C3CsFeN3 [Fm-3m] by r2SCAN+rVV10 → atomic volume 17 Å3/atom
GeLaO6Sb [P312] by r2SCAN+rVV10 → atomic volume 13 Å3/atom